YNiP (No. 194) was studied in r2SCAN, where its DOS within ~0.4 eV of E_F equals 0.441 states/eV per atom. An Al-for-Ga substitution (AlGa) in Zr₄ZnGa (No. 97) (1/4 substitution) was studied in r2SCAN, where its DOS within ~0.4 eV of E_F equals 0.900 states/eV per atom. Within PBEsol, a neutral vacancy on the S sublattice (VS) (site 2 of 2) in Y₈SiSe₃S₄ (No. 166) (calculated in a cell of 32 atoms) is found to have a DOS within ~0.4 eV of E_F of 0.399 states/eV per atom. Within r2SCAN+SOC, a neutral Ca vacancy in Ca2Pd2Cu4P5 (I4/mmm) (26-atom cell) is found to have a DOS within ~0.4 eV of E_F of 0.335 states/eV per atom. Within rMS-RPBEl, a neutral vacancy on the Zn sublattice (VZn) (site 2 of 3) in Ba₂Pt₃PdZn₄ (No. 115) (calculated in a cell of 30 atoms) is found to have a DOS within ~0.4 eV of E_F of 0.311 states/eV per atom. A neutral vacancy on the Al sublattice (VAl) in Sc₂IrAl (No. 123) (calculated in a cell of 32 atoms) was studied in r2SCAN, where its DOS within ~0.4 eV of E_F equals 0.491 states/eV per atom. Within optB88-vdW, WC-type TaN is found to have a DOS within ~0.4 eV of E_F of 0.058 states/eV per atom. A neutral C vacancy (site 5 of 5) in Zr3TiMoC5 (Cm) (30-atom cell) was studied in r2SCAN, where its DOS within ~0.4 eV of E_F equals 0.219 states/eV per atom. Neutral interstitial Pd (Pdᵢ) in Sr₂Ca₆IrPd (No. 225) (calculated in a cell of 30 atoms) was studied in r2SCAN+SOC, where its DOS within ~0.4 eV of E_F equals 0.658 states/eV per atom. MgSc₃Pt₂ (No. 26) was studied in PBEsol, where its DOS within ~0.4 eV of E_F equals 0.851 states/eV per atom. Within PBEsol, a S-for-Se substitution (SSe) (site 1 of 3) in Ta₅Se₈ (No. 12) (1/16 substitution) is found to have a DOS within ~0.4 eV of E_F of 0.562 states/eV per atom. Within HSE12s, a Cd-for-Al substitution (CdAl) in ordered In₀.₆Al₀.₄P (No. 12) (1/6 substitution) is found to have a DOS within ~0.4 eV of E_F of 0.377 states/eV per atom. A Sn-for-In substitution (SnIn) (site 1 of 4) in In₄GaAlSb₆ (No. 5) (1/12 substitution) was studied in PBEsol, where its DOS within ~0.4 eV of E_F equals 0.408 states/eV per atom. Within r2SCAN, a neutral vacancy on the N sublattice (VN) in Ta₂MoN₃ (No. 189) (calculated in a cell of 36 atoms) is found to have a DOS within ~0.4 eV of E_F of 0.423 states/eV per atom. Within LDA, an In-for-Mg substitution (InMg) in MgLa₂Cu₄Si₃ (No. 115) (1/4 substitution) is found to have a DOS within ~0.4 eV of E_F of 0.399 states/eV per atom. Zr₃TaSi₄C₈ (No. 1) was studied in optPBE-vdW, where its DOS within ~0.4 eV of E_F equals 0.194 states/eV per atom. Co₂Pt₃NiAu₂ (No. 2) was studied in PBEsol, where its DOS within ~0.4 eV of E_F equals 0.986 states/eV per atom, its spin polarization near the Fermi level equals -54.12 % and its highest spin magnetic moment among all atomic sites equals 1.936 μ_B. Ti₂HfNb₂C₅ (No. 160) was studied in OFR2, where its DOS within ~0.4 eV of E_F equals 0.274 states/eV per atom. Within HISS, La₄AlInO (No. 107) is found to have a DOS within ~0.4 eV of E_F of 0.448 states/eV per atom and a formation energy referenced to the I4/mmm phases of La₄Al₂O and La₄In₂O of -8.094 meV atom⁻¹. Within MS-B86bl, La₂Pd₆Al (No. 164) is found to have a DOS within ~0.4 eV of E_F of 0.290 states/eV per atom. Y₂InGaAl₄ (No. 123) was studied in MS-B86bl, where its DOS within ~0.4 eV of E_F equals 0.336 states/eV per atom. Within LDA, Ti₂Ni₃Cu (No. 164) is found to have a DOS within ~0.4 eV of E_F of 0.884 states/eV per atom. Within HISS, a neutral Ge-on-vanadium antisite defect (Ge_V) (site 3 of 4) in V₆WGe (No. 38) (calculated in a cell of 32 atoms) is found to have a DOS within ~0.4 eV of E_F of 0.606 states/eV per atom. Within HISS, Nb6WRh (Pm-3) is found to have a DOS within ~0.4 eV of E_F of 0.684 states/eV per atom. ZrNi₂Te₃ (No. 11) was studied in LDA, where its DOS within ~0.4 eV of E_F equals 0.811 states/eV per atom. Within HISS, Pd5Ag2Te (I4mm) is found to have a DOS within ~0.4 eV of E_F of 0.252 states/eV per atom. A neutral Si-on-Cu antisite in ScCu2Si (Cmcm) (32-atom cell) was studied in r2SCAN, where its DOS within ~0.4 eV of E_F equals 0.310 states/eV per atom. Within TM, Cd substituting for Zn in MgAuZn2 (I4/mmm) (1 in 16) (remark: doubtful) is found to have a DOS within ~0.4 eV of E_F of 0.247 states/eV per atom. Within PBEsol, a neutral vacancy on the Mg sublattice (VMg) (site 2 of 4) in Mg₉In₂Sn (No. 123) (calculated in a cell of 24 atoms) is found to have a DOS within ~0.4 eV of E_F of 0.421 states/eV per atom. A Mn-for-Fe substitution (MnFe) (4-fold site) in UFe₂P₂ (No. 129) (12.5% Mn-doped) was studied in r2SCAN+SOC (remark: doubtful: the average over energy may be far from the value at the Fermi level itself, and can even change the other way), where its DOS within ~0.4 eV of E_F equals 0.907 states/eV per atom. Within r2SCAN, Hg substituting for In in Ca5In2 (C2/c) (1 in 8) is found to have a DOS within ~0.4 eV of E_F of 0.612 states/eV per atom. Sc substituting for Ba (10-fold site) in BaIrO3 (C2/c) (1 in 6) was studied in HSE06 (remark: doubtful: the cell isn't fully relaxed), where its DOS within ~0.4 eV of E_F equals 0.269 states/eV per atom.